Compound & Space group & Functional & Result \\
\hline
Sn$_{4}$S$_{5}$ & I4/m, tetragonal & r2SCAN & magnetization M 0.00 μB/atom \\
Mn$_{5}$ZnGa$_{4}$ & P4/mmm, tetragonal & r2SCAN & bulk modulus B 92 GPa \\
cesium dodecahydro-closo-dodecaborate & Fm$\bar{3}$, cubic & diffusion Monte Carlo on cohesion (with LDA's fixed nodes, against r2SCAN) & DMC correction to the cohesive energy -0.06 eV per atom \\
Na$_{2}$MgMnO$_{4}$ & P2/c, monoclinic & r2SCAN+U & E$_{form}$ -2.24 eV per atom \\